DFT-HSE06 run on NaSrSbCl6 in #149, same cell size and shape as NaCaSbCl6 finished: computed direct band gap = 4.311 eV, reciprocal of the direction-averaged inverse hole effective mass = 1.359 mₑ
HSE06+D3(BJ) run on C6H6Te6 in #14 finished: electron band mass = 2.03 mₑ
DFT-PBEsol run on PbMn2F6 in #162, same cell size and shape as PbCo2F6 finished: net magnetic moment μ = 1.11 μ_B/atom
DFT-r2SCAN run on AuPd3 in #65 finished: transverse sound velocity vt of the polycrystalline aggregate = 1.652 km s⁻¹, elastic-constant Debye temperature TD = 223.0 K
DFT-PBEsol run on Ruddlesden–Popper bilayer strontium ruthenate in #139, +2% biaxial strain parallel to (110), zero out-of-plane strain finished: net magnetic moment μ = 0.30 μ_B/atom
PET-MAD-S 1.6 (machine-learned potential) run on Sc2GeO4 in #166, at 1.5 GPa finished: V/N = 12.6 Å^3/atom
DFT-HSE06 run on CsGeSbI6 in #149 finished: computed direct band gap = 3.153 eV, shear modulus (VRH average) = 3.57 GPa, E_VRH = 9.46 GPa, elastic constant C11 = 17.56 GPa, elastic constant C12 = 8.68 GPa, elastic constant C13 = 6.45 GPa
r2SCAN+rVV10 run on V3NiO8 in #8 finished: net magnetic moment μ = 0.25 μ_B/atom
MEAM (force field) run on Cr3Ni5 in #65 finished: bulk modulus = 188 GPa
DFT-PBEsol run on Ga2Al2AsSb3 in C2 finished: formation energy per atom = -0.16 eV per atom
MACE-MPA-0 (machine-learned potential) run on Sn2Ge5Se7 in #166 finished: V/N = 24.0 Å^3/atom
r2SCAN+D3(BJ) run on calcium acetylide (CaC2) in #136 (remark: doubtful: it includes the strain energy of another functional's geometry) finished: formation energy per atom = -0.15 eV per atom; vs experiment: CaC2 (C11, I4/mmm): formation enthalpy -59.8 kJ/mol (298 K)